Simulation summary

VCoI₆ (C2/m) | r²SCAN+U+rVV10 | Co spin moment magnitude (with SOC): 2.56 μ_B | V spin moment magnitude (with SOC): 1.98 μ_B | spin contribution to the total magnetic moment with SOC: 4.68 μB per formula unit
gamma-Mo₄YbK₅O₁₆ | r²SCAN | Yb spin moment magnitude (with SOC): 0.87 μ_B | spin contribution to the total magnetic moment with SOC: 0.92 μB per formula unit
PuAgFrS₃ (Cmcm) | r²SCAN+rVV10 | Pu spin moment magnitude (with SOC): 3.91 μ_B | spin contribution to the total magnetic moment with SOC: 3.86 μB per formula unit
Ra2LaCu2CoO7 (Pmmm) | r²SCAN+U | Cu spin moment magnitude (with SOC): 0.50 μ_B | Co spin moment magnitude (with SOC): 1.71 μ_B
C8H16Cl2CuHg2N8 (P-1) | r²SCAN+rVV10 | Cu spin moment magnitude (with SOC): 0.62 μ_B | spin contribution to the total magnetic moment with SOC: 1.00 μB per formula unit
TlCmW2O8 (C2/c) | r²SCAN | absolute local spin moment on curium including SOC: 6.25 μ_B
GaPtFe₂ (F4̄3m) | r²SCAN | Pt spin moment magnitude (with SOC): 0.25 μ_B | spin contribution to the total magnetic moment with SOC: 5.55 μB per formula unit
Zn₂Ir₃Mn (Cmmm) | r²SCAN | Mn spin moment magnitude (with SOC): 3.34 μ_B
OsRhSrO₆ (P312) | r²SCAN | Os spin moment magnitude (with SOC): 0.44 μ_B
CmIr₂ (Fd3̄m) | r²SCAN | absolute local spin moment on curium including SOC: 6.69 μ_B | spin contribution to the total magnetic moment with SOC: 6.76 μB per formula unit
HfVSe4 (C2/m) | r²SCAN+rVV10 | V spin moment magnitude (with SOC): 1.40 μ_B | spin contribution to the total magnetic moment with SOC: 1.16 μB per formula unit
AlMn₅Ta₂B₂ (P4/mbm) | r²SCAN | Ta spin moment magnitude (with SOC): 0.38 μ_B | spin contribution to the total magnetic moment with SOC: 7.40 μB per formula unit
NpBaCs₂O₅ (Immm) | r²SCAN+U | Np spin moment magnitude (with SOC): 0.97 μ_B
Li2CeAcSe4 (P2/m) | r²SCAN+rVV10 | Ce spin moment magnitude (with SOC): 1.00 μ_B | spin contribution to the total magnetic moment with SOC: 0.99 μB per formula unit
MnPt3Zn4 (I4/mmm) | r²SCAN | Mn spin moment magnitude (with SOC): 3.88 μ_B | spin contribution to the total magnetic moment with SOC: 3.72 μB per formula unit
PdNi₄W (F4̄3m) | r²SCAN | Ni spin moment magnitude (with SOC): 0.17 μ_B | spin contribution to the total magnetic moment with SOC: 0.57 μB per formula unit
Au₂AgO₄ (I4₁/a) | r²SCAN | Ag spin moment magnitude (with SOC): 0.39 μ_B | spin contribution to the total magnetic moment with SOC: 0.99 μB per formula unit
Mg2CdOsO6 (R3) | r²SCAN | Os spin moment magnitude (with SOC): 0.88 μ_B | spin contribution to the total magnetic moment with SOC: 1.91 μB per formula unit
Li2PaO3 (Cmmm) | r²SCAN | Pa spin moment magnitude (with SOC): 0.70 μ_B
NbTaTi₂ (P4/mmm) | r²SCAN | Ti spin moment magnitude (with SOC): 0.95 μ_B
GaMnIr₂ (Fm3̄m) | r²SCAN | Mn spin moment magnitude (with SOC): 3.76 μ_B
AuCoTa₂ (P4mm) | r²SCAN | Co spin moment magnitude (with SOC): 1.04 μ_B
WCsF₆ (C2/c) | r²SCAN+U | W spin moment magnitude (with SOC): 0.43 μ_B | spin contribution to the total magnetic moment with SOC: 0.96 μB per formula unit
MoSnO₄ (I4₁md) | r²SCAN | Mo spin moment magnitude (with SOC): 1.13 μ_B | spin contribution to the total magnetic moment with SOC: 2.00 μB per formula unit
Np₂PdNaS₄ (Cmcm) | r²SCAN | Pd spin moment magnitude (with SOC): 0.13 μ_B | Np spin moment magnitude (with SOC): 3.21 μ_B | spin contribution to the total magnetic moment with SOC: 6.75 μB per formula unit
CaW₂O₉P₂ (Pnma) | r²SCAN+U | W spin moment magnitude (with SOC): 1.40 μ_B
Cu₅Ir (C2/m) | r²SCAN | Ir spin moment magnitude (with SOC): 0.21 μ_B | spin contribution to the total magnetic moment with SOC: 0.25 μB per formula unit
Ni₂₁Yb₂B₆ (Fm3̄m) | r²SCAN | Yb spin moment magnitude (with SOC): 0.40 μ_B | spin contribution to the total magnetic moment with SOC: 2.20 μB per formula unit
Na2Ce2NpS6 (C2/m) | r²SCAN+rVV10 | Ce spin moment magnitude (with SOC): 0.92 μ_B | Np spin moment magnitude (with SOC): 2.85 μ_B | spin contribution to the total magnetic moment with SOC: 4.85 μB per formula unit
Am₂GeMoO₈ (I4̄) | r²SCAN | Am spin moment magnitude (with SOC): 5.28 μ_B | spin contribution to the total magnetic moment with SOC: 11.68 μB per formula unit
IrFe₄Ta (F4̄3m) | r²SCAN | Ta spin moment magnitude (with SOC): 0.50 μ_B | Fe spin moment magnitude (with SOC): 2.61 μ_B | Ir spin moment magnitude (with SOC): 0.62 μ_B | spin contribution to the total magnetic moment with SOC: 9.97 μB per formula unit
TiSc₃Sb₄ (Cmmm) | r²SCAN | Ti spin moment magnitude (with SOC): 0.66 μ_B